When the etch step *AlF3 + HCl(g) → *AlF3-Cl + H (on 1 O) (HCl splitting its H-Cl bond) on fluorinated α-Al2O3(1-102), with 8.2 terminal F and 8.2 bridging F per nm² (1.22 nm² surface cell) is calculated with r²SCAN+rVV10 (remark: not checked against measurements; the surface is metastable, as it has a lower form), the adsorption energy ΔE_ads of the unreacted species (more negative = more strongly bound) is -0.30 eV.
When the reaction MoO2F2* + B* → MoO2F* + BF* on Mo(110) is calculated with harmonic transition-state theory on optB88-vdW//rev-vdW-DF2 (remark: the same calculation in rev-vdW-DF2 missed its lab check on barriers; the barrier may be too low, as DFT didn't follow the whole path), the log10 of the backward rate constant in site⁻¹ s⁻¹ at 300 °C and unit coverages is 2.3.
When a Fe substitutional on Ga in beta-Ga2O3 [C2/m] (charge +1, spin 2, on the Ga site with 6 O at a mean 2.00 Å, about C1 symmetry, nucleus: O with 1 Fe at 1.87 Å and 2 Ga at 1.88 Å, 1.87 Å from the atom with the most spin) is calculated with hybrid DFT (HSE06) (remark: the ground state is unsure), the isotropic part of the ¹⁷O hyperfine tensor is -7.49 MHz, the axial component of the ¹⁷O hyperfine tensor, (A∥ − A_iso)/2 is -2.60 MHz, the CQ(¹⁷O) is 6.81 MHz, the electric field gradient asymmetry parameter is 0.54, the net spin within the atom's Voronoi cell is 0.048 electrons and the local s-channel spin population (PAW-sphere projection) is 0.003 electrons.
We ran HSE06-D3(BJ)//r²SCAN+rVV10 on the etch step Cl2(g) → Cl (on a further Si) + Cl (on a further Si), with the surface's Ge-Si and Ge-Si parted (the first reaction of Cl2 near the Ge-Ge back bond of (*Ge)2(*SiH)GeH) on 2×1-reconstructed Si0.5Ge0.5(100) surface, one H per dimer atom (1.22 nm² surface cell) (remark: not checked against measurements; one random arrangement of the alloy) and found that its adsorption energy E_ads prior to reaction, with negative values for exothermic adsorption is -0.30 eV.
When the reaction SiCl2F2* → SiCl2F* + F* on Si-terminated IrSi(011) (axes b < a < c) is calculated with rev-vdW-DF2 (remark: further bonds break past the saddle), the breaking Si-F bond distance at the TS is 1.72 angstrom, the absolute value of the transition-state imaginary frequency, frozen slab is 122 cm-1, the net Bader charge of the adsorbate at the transition state is -0.33 e and the change in forward activation energy on including zero-point energy is -0.04 eV.
When an O atom (bonded to 3 In and 1 Zn; 3.54 Å from the defect) at interstitial H (charge -1; as a hydroxyl; nearest metals Zn at 2.4 Å, Zn at 2.4 Å, Ga at 2.5 Å, Zn at 2.6 Å and Ga at 2.8 Å) in amorphous phase of In-Ga-Zn-O with 4:2:3 cation stoichiometry is calculated with LAK on r²SCAN geometries (remark: such values missed their lab check; a learned potential made the glass; it may ionize in a larger cell; metals trap two of the electrons, and in HSE06 such forms are almost never as stable as charge +1), the ¹⁷O quadrupole coupling constant (C_Q) is -1.08 MHz.
When the aqueous equilibrium [CdCl3(H2O)3]⁻ + Cl⁻ ⇌ [CdCl4]²⁻ + 3 H2O is calculated with ωB97M-V/SMD//B3LYP-D4 with 12 explicit outer waters plus a DLPNO-CCSD(T) correction found without them (remark: the same calculation in ωB97M-V/SMD missed its lab check; the method's mean absolute error on like measurements is 2.3 log units), the log₁₀ K_bind (25 °C) is 0.6.
We ran ωB97X-D3(BJ) on gaseous Ga(O)H⁻ (doublet, anion of: hydridooxogallium) and found that its distance between Ga and O is 1.715 angstrom, its distance between Ga and H is 1.660 angstrom and its H–Ga–O angle is 124 deg.